DFT results

DFT (r2SCAN) gives Zn7In2Te9 in P3m1 a net moment of 0.00 μB/atom.
DFT (r2SCAN) gives Ba2LuScH2O4 in I4/mmm a net moment of 0.00 μB/atom.